Simulation summary

We ran transition-state theory on ωB97M-V//r2SCAN+rVV10 on trichloro(cyclopentadienyl)hafnium adsorbed on a full inhibitor layer of acetic acid (bound by AcOH + OH* → C2H3O2* + H2O; 6.7 per nm²), less one molecule per cell, on a-HfO<sub>2</sub> (6.7 OH/nm²) (cell footprint 1.19 nm²) (remark: not checked against measurements; one patch of a glass that a learned potential made; with estimated vibrations) and found that its k<sub>B</sub> T² d ln k<sub>des</sub>/dT for molecular desorption at 250 °C is 1.34 eV, its lg(k<sub>des</sub>/s⁻¹), molecular desorption, T = 150 °C is 2.8, its lg(k<sub>des</sub>/s⁻¹), molecular desorption, T = 250 °C is 5.9 and its lg(k<sub>des</sub>/s⁻¹), molecular desorption, T = 350 °C is 7.9.